Computed values

At the PBEsol ΔSCF on r²SCAN+rVV10 geometries level, a Cl atom (in Cl3Nb; bonded to Nb; accepting an H bond from O; Cl-Nb 2.37 Å) of the adsorbed product of the step O-H* + O-NbCl4* → (O)2NbCl3* + HCl (earlier: NbCl5 binds at O-H and loses Cl as HCl) on am-SiO₂ with a surface OH concentration of 4.1 per nm² (coverage 0.69 per nm²) (remark: not checked against measurements; one small patch, and a learned potential made the glass; the surface is metastable, as it has a lower form; the product may have lower forms) shows a ΔBE Cl 2p3/2 vs. gaseous NbCl₅ reference averaged over 5 Cl atoms bonded to Nb of -1.13 eV.
At the PBEsol ΔSCF on r²SCAN+rVV10 geometries level, a Cl atom (in Cl5W; bonded to W; Cl-W 2.27 Å; one of 3 alike) of reacted WCl6 (split into Cl5W (on Hf and O) and Cl (on Hf)) on am-HfO₂ with a surface OH concentration of 6.7 per nm² (coverage 0.84 per nm²) (remark: not checked against measurements; one small patch, and a learned potential made the glass; other products may be lower; less sure, as electrons probably drifted into a level that the hole pulls down) shows a chemical shift ΔEb of the chlorine 2p3/2 binding energy relative to chlorine bonded to tungsten in WCl₆ vapour of -1.55 eV.
According to PBEsol ΔSCF on r²SCAN+rVV10 geometries, a Cl atom (in CH3Cl2Si; bonded to Si, and to Zr of the surface; one of 2 alike) of reacted SiMeCl3 (split into CH3Cl2Si (on O and Zr) and Cl (on Zr)) on clean (-111) face of ZrO₂ in the monoclinic phase (coverage 0.75 per nm²) (remark: not checked against measurements; other products may be lower) has a core-level Cl 2p3/2 binding-energy shift (relative to Cl bonded to Si in gaseous SiMeCl3) of -0.93 eV.